Simulation summary

Within r2SCAN meta-GGA, Ca6Si2O (space group P21/c) is found to have a number of electrons per f.u. not assigned to any atom of 0.98.
Within r2SCAN meta-GGA, hexagonal Ca₃WN₃ (space group P6₃/m) is found to have a number of electrons per f.u. not assigned to any atom of 0.10.